DFT results

Calculations on the (11-20) surface of Cd2PI in P3m1 (8.7 Å film) with DFT (PBEsol) yield an electron affinity (EA) of 3.95 eV.
With DFT (PBE), we obtain for Bi4Sb4Te3Se3 in Cm a V/N of 32.6 Å3/atom.